First-principles data

| compound | system | method | remark | thermodynamic threshold (T = 0 K) [eV] |
|---|---|---|---|---|
| the gas-phase dissociative ionization e⁻ + LaCl3(C2H4) → LaCl2(C2H4)⁺ + Cl + 2 e⁻ | - | B2GP-PLYP-D3(BJ)//ωB97X-D3(BJ) | not checked against measurements | 10.94 |
| gas-phase ion-pair formation e⁻ + GeMeBr3 → GeBr3⁻ + CH3⁺ + e⁻ | - | ωB97M-V//ωB97X-D3(BJ) | not checked against measurements | 9.04 |
| the gas-phase dissociative ionization e⁻ + C2F5COF → CF2CFO + CF3⁺ + 2 e⁻ | parent molecule: pentafluoropropionyl fluoride | PBE0-D3(BJ)//ωB97X-D3(BJ) | - | 12.36 |
| gas-phase ion-pair formation e⁻ + B(OEt) → B⁻ + OEt⁺ (rearranged) + e⁻ | - | B2GP-PLYP-D3(BJ)//ωB97X-D3(BJ) | not checked against measurements | 12.27 |
| electron-induced heterolytic cleavage PHCl2 → PCl2⁺ + H⁻ in the gas phase | - | PBE0-D3(BJ)//ωB97X-D3(BJ) | not checked against measurements | 11.02 |
| gas-phase dissociative electron attachment e⁻ + SiMe2(SMe) → SiMe(SMe) + CH3⁻ | - | ωB97M-V//ωB97X-D3(BJ) | not checked against measurements | 1.99 |
| the gas-phase dissociative ionization e⁻ + Ru(C2H4)(CO)4 → Ru(CO)4⁺ + C2H4 + 2 e⁻ | - | r²SCAN-D4//ωB97X-D3(BJ) | not checked against measurements | 8.97 |
| dissociative electron attachment to gas-phase MoO2(NH2) yielding MoO(NH2)⁻ + O | - | r²SCAN-D4//ωB97X-D3(BJ) | not checked against measurements | 6.13 |
| the gas-phase dissociative electron attachment e⁻ + Zr(NHMe)(OMe)3 → Zr(NHMe)(OMe)2 + OCH3⁻ | - | PBE0-D3(BJ)//ωB97X-D3(BJ) | not checked against measurements | 3.25 |
| dissociation of an isolated FeCl2(CO)3 molecule into FeCl(CO)3 and Cl⁻ upon capture of a free electron | - | B2GP-PLYP-D3(BJ)//ωB97X-D3(BJ) | not checked against measurements; a ground state's spin is unsure | -1.38 |
| ionizing collision of an electron with a free SiHClI molecule producing SiClI + H⁺ + 2e | - | CCSD(T)//ωB97X-D3(BJ) | not checked against measurements | 15.65 |
| ionizing collision of an electron with a free MoF3Cl3 molecule producing MoF2Cl3 + F⁺ + 2e | - | CCSD(T)//ωB97X-D3(BJ) | not checked against measurements; some of this molecule's thresholds have a large triples correction | 20.35 |
| the gas-phase dissociative electron attachment e⁻ + SiMe3(nBu) → SiMe3 + nBu⁻ | - | B2GP-PLYP-D3(BJ)//ωB97X-D3(BJ) | not checked against measurements | 3.85 |
| the gas-phase dissociative electron attachment e⁻ + ZrCl3(NC4H8) → ZrCl3⁻ + NC4H8 | ligand: pyrrolidino | B2GP-PLYP-D3(BJ)//ωB97X-D3(BJ) | not checked against measurements; a ground state's spin is unsure; spin-contaminated | 2.70 |
| gas-phase dissociative electron attachment e⁻ + AlEt3 → AlEt2 + C2H5⁻ | - | PBE0-D3(BJ)//ωB97X-D3(BJ) | not checked against measurements | 3.47 |
| electron-induced heterolytic cleavage TeO2Cl → TeOCl⁺ + O⁻ in the gas phase | - | B2GP-PLYP-D3(BJ)//ωB97X-D3(BJ) | not checked against measurements | 9.83 |
| dissociation of an isolated HfCl4(CO) molecule into HfCl3(CO) and Cl⁻ upon capture of a free electron | - | B2GP-PLYP-D3(BJ)//ωB97X-D3(BJ) | not checked against measurements | 1.21 |
| gas-phase dissociative ionization e⁻ + SiMe2(SMe) → SiMe(SMe)⁺ + CH3 + 2 e⁻ | - | CCSD(T)//ωB97X-D3(BJ) | not checked against measurements | 10.12 |
| the gas-phase dissociative electron attachment e⁻ + ZnCl(NEtMe) → Zn(NEtMe) + Cl⁻ | - | PBE0-D3(BJ)//ωB97X-D3(BJ) | not checked against measurements | 1.05 |
| dissociation of an isolated TaClBr3 molecule into TaClBr2 and Br⁻ upon capture of a free electron | - | r²SCAN-D4//ωB97X-D3(BJ) | not checked against measurements; a ground state's spin is unsure | 0.58 |
| dissociative electron attachment to gas-phase TaO(OH)2 forming OH⁻ and TaO(OH) | - | r²SCAN-D4//ωB97X-D3(BJ) | not checked against measurements | 3.98 |
| electron-induced heterolytic cleavage CFBr3 → CFBr2⁺ + Br⁻ in the gas phase | - | ωB97M-V//ωB97X-D3(BJ) | not checked against measurements | 7.18 |
| gas-phase dissociative ionization e⁻ + Mg(NMe2)(OH) → Mg(OH)⁺ + NMe2 + 2 e⁻ | - | CCSD(T)//ωB97X-D3(BJ) | not checked against measurements | 10.33 |
| the gas-phase dissociative ionization e⁻ + As(vinyl)2 → As(vinyl) + C2H3⁺ + 2 e⁻ | - | PBE0-D3(BJ)//ωB97X-D3(BJ) | not checked against measurements | 11.78 |
| the gas-phase dissociative electron attachment e⁻ + CF2I → CFI + F⁻ | - | r²SCAN-D4//ωB97X-D3(BJ) | not checked against measurements | 1.07 |
| gas-phase dissociative electron attachment e⁻ + GaMe2(acac) → GaMe2⁻ + acac | acac: acetylacetonato | ωB97M-V//ωB97X-D3(BJ) | not checked against measurements | 3.69 |
| the gas-phase dissociative electron attachment e⁻ + AsO2Cl → AsO2⁻ + Cl | - | ωB97M-V//ωB97X-D3(BJ) | not checked against measurements | -0.97 |
| dissociative electron attachment to gas-phase TaCl2I yielding TaCl2⁻ + I | - | B2GP-PLYP-D3(BJ)//ωB97X-D3(BJ) | not checked against measurements; a ground state's spin is unsure | 1.87 |
| gas-phase dissociative ionization e⁻ + TeHEt → TeEt + H⁺ + 2 e⁻ | - | ωB97M-V//ωB97X-D3(BJ) | not checked against measurements | 16.13 |
| ionizing collision of an electron with a free ReOF5 molecule producing ReF5 + O⁺ + 2e | - | PBE0-D3(BJ)//ωB97X-D3(BJ) | not checked against measurements | 18.65 |
| dissociative electron attachment to gas-phase HfBr2 yielding HfBr⁻ + Br | - | ωB97M-V//ωB97X-D3(BJ) | not checked against measurements; spin-contaminated | 3.98 |
| gas-phase dissociative electron attachment e⁻ + SeCl(NMe2) → SeCl + NMe2⁻ | - | B2GP-PLYP-D3(BJ)//ωB97X-D3(BJ) | not checked against measurements | 1.90 |